DFT results

At the PBE0-D3(BJ) level, gaseous SiCpMe3 shows a r_min(Si–C), centre to ligand of 1.874 Å, a longest Si-C bond length, centre to ligand of 3.583 Å, an IAO net atomic charge on the central silicon atom of 1.20 e and a Q_Bader of the central Si of 2.82 e.
According to ωB97X-D3(BJ), gaseous SiMe3(OiPr) (name: isopropoxytrimethylsilane) has a distance from the Si centre to the nearest ligand C atom of 1.861 Å, a longest center-to-ligand Si–C distance of 1.871 Å, a r(Si-O) of 1.656 Å, a smallest angle between two Si–C bonds at the same Si atom of 109 degrees, a widest C–Si–C angle of 111 degrees and a narrowest C–Si–O angle of 106 degrees.
According to ωB97X-D3(BJ), gaseous SiMe3(OCH2CF3)⁺ (doublet, cation of: trimethyl(2,2,2-trifluoroethoxy)silane) has a distance from the Si centre to the nearest ligand C atom of 1.833 Å, a longest center-to-ligand Si–C distance of 2.192 Å, a r(Si-O) of 1.608 Å, a smallest angle between two Si–C bonds at the same Si atom of 98 degrees, a widest C–Si–C angle of 121 degrees and a narrowest C–Si–O angle of 100 degrees.
According to ωB97X-D3(BJ), gaseous SiCpMe⁺ (doublet, cation of: (cyclopentadienyl)(methyl)silicon) has a distance from the Si centre to the nearest ligand C atom of 1.893 Å, a longest center-to-ligand Si–C distance of 2.325 Å and a C–Si–Cp(centroid) of 139 degrees.
At the ωB97X-D3(BJ) level, gaseous SiCpCl⁻ (doublet, rearranged, anion of: chloro(cyclopentadienyl)silicon) shows a shortest Si–C interatomic distance of 2.056 Å and a r(Si-Cl) of 2.241 Å.
According to ωB97X-D3(BJ), gaseous SiMe2(iPr) (name: isopropyldimethylsilicon) has a distance from the Si centre to the nearest ligand C atom of 1.882 Å, a longest center-to-ligand Si–C distance of 1.896 Å, a smallest angle between two Si–C bonds at the same Si atom of 110 degrees and a widest C–Si–C angle of 111 degrees.
At the ωB97X-D3(BJ) level, gaseous SiMe2Ph (name: dimethyl(phenyl)silicon) shows a distance from the Si centre to the nearest ligand C atom of 1.868 Å, a longest center-to-ligand Si–C distance of 1.879 Å and a bond angle ∠(C–Si–C) of 111 degrees.
According to ωB97X-D3(BJ), gaseous SiCpF⁻ (doublet, rearranged, anion of: (cyclopentadienyl)fluorosilicon) (remark: the ion is at best metastable) has a shortest Si–C interatomic distance of 2.097 Å and a r(Si-F) of 1.697 Å.
According to ωB97X-D3(BJ), gaseous SiMe2(iPr)⁻ (singlet, anion of: isopropyldimethylsilicon) has a distance from the Si centre to the nearest ligand C atom of 1.950 Å, a longest center-to-ligand Si–C distance of 1.960 Å, a smallest angle between two Si–C bonds at the same Si atom of 97 degrees and a widest C–Si–C angle of 98 degrees.
At the r2SCAN level, silicon carbide in P6₃mc (4H polytype, in shear on (11-22) along [-1-123], other stresses relaxed) shows a shortest interatomic distance d(Si–C) at the highest stress for pairs that were neighbours before straining of 1.81 Å and a d_max(Si–C) at peak stress over pairs that are neighbors at zero strain of 2.01 Å.
According to ωB97X-D3(BJ), gaseous SiCpCl2 (name: dichloro(cyclopentadienyl)silicon) has a distance from the Si centre to the nearest ligand C atom of 1.894 Å, a longest center-to-ligand Si–C distance of 3.531 Å, a center–ligand internuclear distance R(Si–Cl) of 2.057 Å, a bond angle ∠(Cl–Si–Cl) of 108 degrees and a Cl–Si–Cp(centroid) of 120 degrees.
At the ωB97X-D3(BJ) level, gaseous SiMe(CF3)⁺ (doublet, cation of: methyl(trifluoromethyl)silicon) shows a distance from the Si centre to the nearest ligand C atom of 1.825 Å, a longest center-to-ligand Si–C distance of 1.974 Å and a bond angle ∠(C–Si–C) of 114 degrees.
At the ωB97X-D3(BJ) level, gaseous SiCpMe⁻ (doublet, rearranged, anion of: (cyclopentadienyl)(methyl)silicon) shows a shortest Si–C interatomic distance of 1.958 Å.
At the ωB97X-D3(BJ) level, gaseous SiMe2(OH)2⁺ (doublet, cation of: dihydroxydimethylsilane) shows a distance from the Si centre to the nearest ligand C atom of 1.834 Å, a longest center-to-ligand Si–C distance of 2.183 Å, a center–ligand internuclear distance R(Si–O) of 1.598 Å, a bond angle ∠(C–Si–C) of 99 degrees, a narrowest C–Si–O angle of 99 degrees and a maximum bond angle θ(C-Si-O) of 122 degrees.
According to ωB97X-D3(BJ), gaseous SiMe3(tBu) (name: (tert-butyl)trimethylsilane) has a distance from the Si centre to the nearest ligand C atom of 1.877 Å, a longest center-to-ligand Si–C distance of 1.898 Å, a smallest angle between two Si–C bonds at the same Si atom of 109 degrees and a widest C–Si–C angle of 110 degrees.
According to ωB97X-D3(BJ), gaseous SiMe3(O2CH)⁺ (doublet, cation of: (formato)trimethylsilane) has a distance from the Si centre to the nearest ligand C atom of 1.834 Å, a longest center-to-ligand Si–C distance of 2.432 Å, a distance from the Si centre to the nearest ligand O atom of 1.795 Å, a longest center-to-ligand Si–O distance of 1.877 Å, a smallest angle between two Si–C bonds at the same Si atom of 91 degrees and a widest C–Si–C angle of 126 degrees.
According to ωB97X-D3(BJ), gaseous SiMe3(tBu)⁺ (doublet, cation of: (tert-butyl)trimethylsilane) has a distance from the Si centre to the nearest ligand C atom of 1.844 Å, a longest center-to-ligand Si–C distance of 2.260 Å, a smallest angle between two Si–C bonds at the same Si atom of 103 degrees and a widest C–Si–C angle of 115 degrees.
At the PBE0-D3(BJ) level, gaseous Si(allyl)Cl3 shows a r_min(Si–C), centre to ligand of 1.859 Å, a longest Si-C bond length, centre to ligand of 3.718 Å, a r(Si-Cl) between the central atom and the ligand of 2.035 Å, an IAO net atomic charge on the central silicon atom of 1.16 e and a Q_Bader of the central Si of 2.90 e.
At the ωB97X-D3(BJ) level, gaseous SiMe3(NEt2)⁺ (doublet, cation of: (diethylamino)trimethylsilane) shows a distance from the Si centre to the nearest ligand C atom of 1.849 Å, a longest center-to-ligand Si–C distance of 1.854 Å, a r(Si-N) of 1.859 Å, a smallest angle between two Si–C bonds at the same Si atom of 113 degrees, a widest C–Si–C angle of 114 degrees and a narrowest C–Si–N angle of 103 degrees.
At the ωB97X-D3(BJ) level, gaseous SiCp (name: (cyclopentadienyl)silicon) shows a distance from the Si centre to the nearest ligand C atom of 2.018 Å and a longest center-to-ligand Si–C distance of 2.731 Å.
According to ωB97X-D3(BJ), gaseous SiCpMe3⁺ (doublet, cation of: (cyclopentadienyl)trimethylsilane) has a distance from the Si centre to the nearest ligand C atom of 1.853 Å, a longest center-to-ligand Si–C distance of 3.637 Å, a smallest angle between two Si–C bonds at the same Si atom of 113 degrees, a widest C–Si–C angle of 114 degrees, a C-Si-Cp angle (min.) of 83 degrees and a largest C–Si–Cp(centroid) angle of 115 degrees.
At the ωB97X-D3(BJ) level, gaseous SiMe3Et⁺ (doublet, cation of: ethyltrimethylsilane) shows a distance from the Si centre to the nearest ligand C atom of 1.840 Å, a longest center-to-ligand Si–C distance of 2.221 Å, a smallest angle between two Si–C bonds at the same Si atom of 100 degrees and a widest C–Si–C angle of 117 degrees.